We ran rev-vdW-DF2 on ScZr4TaSi4 (No. 83) and found that its mean density of states in a window of roughly ±0.2 eV centred on E_F is 0.795 states/eV per atom.

When NiIr7 (No. 225) is calculated with MS0, the mean density of states in a window of roughly ±0.2 eV centred on E_F is 0.824 states/eV per atom, the spin polarization near E_F is -4.14 % and the maximum atom-resolved spin moment is 1.173 μ_B.

When WAl2 (No. 63) (at 3 gigapascals) is calculated with PBEsol, the mean density of states in a window of roughly ±0.2 eV centred on E_F is 0.267 states/eV per atom.

When Ti4InGa (C2/m) is calculated with r2SCAN (remark: doubtful: it relaxed to a cell whose proportions differ from the given one's by over 8%), the mean density of states in a window of roughly ±0.2 eV centred on E_F is 0.599 states/eV per atom, the G_VRH is 53.79 GPa, the E_VRH is 140.6 GPa, the polycrystalline Poisson's ratio ν (Hill average) is 0.306, the longitudinal acoustic velocity (polycrystalline average) is 5.657 km/s and the transverse sound velocity v_t of the polycrystalline aggregate is 2.988 km/s.

We ran LDA on CdSb2 (No. 98) (under biaxial strain of -1.5% in the (110) plane) and found that its mean density of states in a window of roughly ±0.2 eV centred on E_F is 0.105 states/eV per atom, its strain energy is 3.661 meV atom⁻¹ and its mean in-plane stress (negative in compression) is -1.388 GPa.

We ran r2SCAN on MnFe (No. 187) and found that its mean density of states in a window of roughly ±0.2 eV centred on E_F is 1.112 states/eV per atom, its mean Fermi speed is 3.596 10⁵ m/s, its G_VRH is 171.3 GPa, its E_VRH is 435.5 GPa, its elastic stiffness constant C11 is 532.8 GPa and its elastic stiffness constant C12 is 236.9 GPa.

We ran HSEsol on Sn7C (No. 215) (sheared by +3% between the [001] and [110] axes) and found that its mean density of states in a window of roughly ±0.2 eV centred on E_F is 0.169 states/eV per atom, its strain energy is 2.649 meV atom⁻¹ and its shear stress σ_s is 1.027 GPa.

We ran HISS+SOC on HfGe (P63/mmc) and found that its mean density of states in a window of roughly ±0.2 eV centred on E_F is 0.056 states/eV per atom.